DFT-LDA gives Ti12In2GaSn (space group P-6m2) (remark: doubtful: it includes the strain energy of another functional's geometry) a heat of formation of -0.26 eV/atom.